Calculations on atomic H adsorbed on fluorinated bixbyite In2O3(111), with 3.4 bridging F per nm² (coverage 0.56 per nm²) with RPBE-D3//r2SCAN+rVV10 (remark: not checked against measurements; a self-trapped state could be lower; the gap nearly closes, so it's sensitive to the cell and method) yield an energy of adsorption, negative when adsorption is favorable of -3.07 eV and an adsorption energy referenced to half a gas-phase H$_2$ molecule of -0.78 eV.

With r2SCAN+rVV10, we obtain for Ga_Al at the 180° domain wall parallel to (21$\bar{3}$0) in hexagonal wurtzite AlN (an IDB* with a kink every 2½ cells, whose step moves those kinks, charge 0, one defect per 82 Å² of wall) a d$_{min}$(Ga) at the lowest-energy domain-wall site of 1.94 angstrom, a QTAIM (Bader) net charge of Ga at its lowest-energy position at the domain wall of 1.66 e, a shortest bond length of Ga in the energetically favoured domain of 1.94 angstrom and a Q$_B$(Ga), lower-energy domain of 1.66 e.

Calculations on a Zn atom (bonded to 5 O; to 6 O without the defect; 2.62 Å from the defect) at an O vacancy (charge 0; the missing O was bonded to 1 In, 1 Ga and 2 Zn; nearest metals Ga at 1.7 Å, In at 1.9 Å, Zn at 2.0 Å, Zn at 2.6 Å and Ga at 2.8 Å) in amorphous mixed oxide of indium, gallium and zinc in the atomic proportions 2:1:3 with r2SCAN (remark: such values missed their lab check; a learned potential made the glass; it may ionize in a larger cell) yield a ⁶⁷Zn quadrupole coupling constant (C_Q) of 20.4 MHz and an electric field gradient asymmetry parameter of 0.12.

Calculations on an O atom (in ClMoO2; bonded to Mo, and to Ge of the surface) of the adsorbed product of the step MoO2Cl2 → MoO2Cl* + Cl* on clean Ge(100)-p(2×2) with buckled dimers (coverage 0.78 per nm²) with r2SCAN on r2SCAN+rVV10 geometries (remark: the product may have lower forms) yield an atoms-in-molecules (AIM) charge on O in the ground state of -1.06 e.

Calculations on amorphous Ti$_{42}$C$_{17}$N$_{41}$ with one Ti atom replaced by Nb (mean over sites) with r2SCAN (remark: a learned potential made the glass) yield a Bader effective charge of Nb, positive for electron loss of 1.98 e, a volume of the Bader basin of Nb of 11.2 Å^3, a magnetic moment on Nb of 0.0 μB and a d$_{NN}$ of Nb of 2.03 angstrom.

Calculations on an O atom (bonded to 1 In, 1 Ga and 1 Zn; 2.79 Å from the defect) at interstitial H (charge +1; as a hydroxyl; nearest metals Zn at 2.4 Å, In at 2.6 Å, Ga at 2.6 Å, In at 2.8 Å and In at 2.9 Å) in a-InGaZnO$_4$ model prepared by cooling at 270 K/ps with r2SCAN (remark: not checked against measurements; a learned potential made the glass; without the cell's charged background, about 0.2 eV higher per unit of positive charge; with the core hole its sign may differ) yield a ΔE$_B$(O 1s, initial state) with respect to the pristine-film O average of 0.33 eV and an initial-state O 1s core-level shift (CLS) from the same atom's binding energy in the pristine structure of 0.28 eV.

Calculations on gaseous ZrCl2Br2 (name: dibromodichlorozirconium) with ωB97X-D3(BJ) yield a Hirshfeld partial charge on zirconium of 0.56 e, a Hirshfeld partial charge on each chlorine atom of -0.15 e and a Hirshfeld partial charge on each bromine atom of -0.13 e.

With LAK on r2SCAN geometries, we obtain for an O atom (neighbours Ga at 1.83 Å (which has 4 O), Zn at 1.93 Å (4 O), Zn at 1.96 Å (4 O); 2.37 Å from the defect) at interstitial H (charge 0; as H on metal; nearest metals Zn at 1.8 Å, Ga at 1.9 Å, Ga at 2.8 Å, Ga at 2.8 Å and Zn at 3.1 Å) in amorphous mixed oxide of indium, gallium and zinc in the atomic proportions 1:3:2 (remark: a learned potential made the glass; this form is never the stable one in HSE06) a ¹⁷O isotropic hyperfine coupling constant of -40.0 MHz, a smallest-magnitude principal value of the ¹⁷O hyperfine tensor of -4.0 MHz, an intermediate-magnitude principal value of the ¹⁷O hyperfine tensor of -4.0 MHz and a ¹⁷O hyperfine principal value (largest in magnitude) of -113 MHz.

With LAK + defect scattering theory, we obtain for a Li antisite on the Al site (LiAl) in lithium aluminide (LiAl) in Fd$\bar{3}$m, No. 227 (remark: not checked against measurements) a residual resistivity increase per at.% of defects, dilute limit of 110 μΩ cm per at.%.

Calculations on an isolated pair of neutral Na and Nb atoms (lowest electronic state found, relative to the separate atoms) with scalar-relativistic LDA (remark: not checked against measurements) yield an interaction energy ΔE$_{int}$ at 1.1 Å of 54.77 eV, an interaction energy ΔE$_{int}$ at 1.2 Å of 36.52 eV, an interaction energy ΔE$_{int}$ at 1.3 Å of 23.93 eV, an interaction energy ΔE$_{int}$ at 1.4 Å of 15.65 eV, an interaction energy ΔE$_{int}$ at 1.5 Å of 10.27 eV and an interaction energy ΔE$_{int}$ at 1.6 Å of 6.790 eV.

With transition-state theory on r2SCAN+rVV10, we obtain for the reaction N-H* + Si2H6 → N-SiH2(SiH3)* + H2 on amorphous Si$_3$N$_4$ surface with 4.3 NH$_2$ nm⁻² and 4.3 NH nm⁻² (1.16 nm² cell, gas at 10 Pa) (remark: this method missed its lab check on sticking probabilities; a lower path may exist; its edge-sharing tetrahedra may be unusually reactive; one patch of a glass that a learned potential made; the slab has a lower form) a log10 of the site-normalised net rate (s⁻¹) at 150 °C, parallel reactions not considered of -9.9, a log10 of the site-normalised net rate (s⁻¹) at 250 °C, parallel reactions not considered of -8.1, a log10 of the site-normalised net rate (s⁻¹) at 350 °C, parallel reactions not considered of -6.8 and a log10 of the site-normalised net rate (s⁻¹) at 450 °C, parallel reactions not considered of -5.8.

With RPBE//rev-vdW-DF2, we obtain for CH adlayer on the Si/Ti-terminated Ti$_5$Si$_3$(0001) surface (1.44 nm² cell) (remark: not checked against measurements; the program warned about an electronic state) an adlayer formation energy per adsorbate at 0.7/nm², with gaseous CH$_4$ and H$_2$ as reference states of 0.77 eV.

Calculations on the surface reaction NH_ad → H_ad + N_ad on Ru(0001) in the presence of 9.8 coadsorbed NH per nm² (1.02 nm² cell) with RPBE//rev-vdW-DF2 (remark: not checked against measurements) yield an energy of reaction with all species adsorbed separately of 0.41 eV.

Calculations on tetrakis(ethylmethylamido)hafnium adsorbed on a full inhibitor layer of butylphosphonic acid (bound by BuPO3H2 → PC4H10O3* + ½ H2; 5.4 per nm²), less one molecule per cell, on bare W(110) (1.48 nm² cell) with rev-vdW-DF2//r2SCAN+rVV10 (remark: not checked against measurements; the reference layer relaxed to a lower form) yield an energy change on adsorption of the intact molecule (negative if bound) of -0.61 eV.

With r2SCAN+rVV10, we obtain for single Cr atom on suspended graphene with one C vacancy and N substituted at all 3 rim sites (at the transition state for passing through) (remark: the spin state depends on the k-mesh; the saddle is unconfirmed) a Hirshfeld spin population of Cr, N↑ − N↓ of 3.20 μB and a net spin moment of 3 μB.

With r2SCAN, we obtain for an O atom (bonded to 2 In, 1 Ga and 1 Zn; 3.61 Å from the defect) at an O vacancy (charge +2; the missing O was bonded to 1 In, 1 Ga and 2 Zn; nearest metals Zn at 2.3 Å, Zn at 2.3 Å, Ga at 2.9 Å, Ga at 3.2 Å and In at 3.7 Å) in amorphous mixed oxide of indium, gallium and zinc in the atomic proportions 4:2:3 (remark: such values missed their lab check; a learned potential made the glass; includes a lasting rearrangement of the glass) a C_Q (e²qQ/h) of ¹⁷O of 3.08 MHz and an electric field gradient asymmetry parameter of 0.80.

Calculations on the aqueous cleavage of the Si-N bond of Si(NH2)2F-NHSiH3 (a cluster model of silicon nitride) by water (2 further explicit waters, in pure water, associative path) with LC-ωPBE-D3(BJ)/SMD//B3LYP-D4 (remark: this method missed its lab check; the change with temperature is unreliable; ωB97M-V's Si-N barriers are far below those from measured etch rates) yield a per-bond log10 TST rate (rate in s⁻¹) in water alone at T = 80 °C of 1.9 and a per-bond log10 TST rate (rate in s⁻¹) in water alone at T = 160 °C of 2.0.

Calculations on the reaction SiH2Cl* + H* → SiH2* + HCl(g) (elimination from an adsorbed fragment; the group's Cl leaves with the other site's H, and its Si atom bonds to that site) at an atom of a step's edge and a top atom bonded to it (C-SiH2Cl and Si-H) on otherwise hydrogen-terminated 4H-SiC(0001) surface with steps one bilayer high (2.62 nm² cell) with r2SCAN+rVV10 (remark: not checked against measurements) yield a barrier height with respect to the start of the path of 2.84 eV and a backward barrier from the adsorbed products of 0.33 eV.

With r2SCAN+rVV10, we obtain for pseudomorphic Ni on Al(110) (remark: this method missed its lab check on wetting; includes a change of the substrate itself; a form with a torn or sheared substrate is lower) an incremental formation energy per atom of layer 1 vs. unstrained bulk metal (negative values indicate wetting) of -0.38 eV, an energy change per atom on transferring metal from its unstrained bulk to monolayer 2 of 0.84 eV, an energy per unit area to cover the bare substrate with one monolayer taken from the bulk metal of -0.54 J/m², an adsorption energy per atom of the first monolayer, free-atom reference (positive = exothermic) of 5.23 eV and an energy per atom to bury the first monolayer beneath the top substrate layer of -0.15 eV.

Calculations on interstitial La in organosilicate glass (SiCOH) with a CH3/Si ratio of 2/3 (mean over cells' lowest sites) with DD-PBE0 on r2SCAN geometries (remark: not checked against measurements; the glass is a bond-switching model) yield an ε(2+/+) − E$_v$ of 4.31 eV and an ε(+/0) − E$_v$ of 7.56 eV.

With r2SCAN-D4/SMD//B3LYP-D4, we obtain for HF attack with Si–N bond breaking at the Si(NH$_2$)$_2$-NH site of a Si(NH$_2$)$_2$NH(SiH$_2$NH)$_3$ ring cluster representing silicon nitride in aqueous medium (3 further explicit waters, etchant at 1 mol/L, associative path) (remark: this method missed its lab check) a Gibbs free energy of the reactant complex relative to the separated reactants at 25 °C of -1.3 kJ/mol, a free energy of the Si–F bond-forming transition state TS1 relative to the isolated reactants at 25 °C of 16.6 kJ/mol, a free energy of intermediate 1 (adduct) at 25 °C with respect to the separated reactants of -51.0 kJ/mol, a relative Gibbs energy of the adduct INT2 (25 °C, separated reactants as zero) of 1.3 kJ/mol, a ΔG(separated reactants → H-transfer TS3) at 25 °C of 0.6 kJ/mol and a G$_{rel}$ of the 3rd intermediate (adduct, T = 25 °C, zero at isolated reactants) of 0.6 kJ/mol.

With r2SCAN-D4/SMD//B3LYP-D4 with no outer waters, we obtain for the aqueous conversion of [Mg(C2H3O2)(H2O)5]⁺ (octahedral, singlet, ligand bound by 1 carboxyl O) to [Mg(C2H3O2)(H2O)4]⁺ (octahedral, singlet, ligand bound by 2 carboxyl O) (balanced by liquid water; ligand, in any protonation state: acetate) (remark: not checked against measurements) a ΔG° at 25 °C of 9.1 kJ/mol.

Calculations on tetragonal Al:HfO$_2$ (space group P42/nmc) with 12.5% Al on the cation sublattice, 3.12% compensating vacancies on the O sublattice and sequential dopant filling of adjacent cation layers perpendicular to the polar phase's c axis (stress-free, Hf28Al4O62 cell) with LDA (remark: not checked against measurements; the tetragonal cell is distorted, and is tetragonal only on average) yield a shortest pseudocubic lattice parameter of 4.973 angstrom, an intermediate pseudocubic lattice parameter of 5.009 angstrom and a maximum pseudocubic lattice parameter of 5.120 angstrom.

With HSE06 on r2SCAN+rVV10 geometries, we obtain for Li_Al at the 180° domain wall parallel to (11$\bar{2}$0) in hexagonal wurtzite AlN (the armchair inversion boundary, charge -2, one defect per 107 Å² of wall, wall moving held flat) (remark: not checked against measurements) a barrier to domain-wall motion in the defect-free reference, same wall area of 2.017 eV.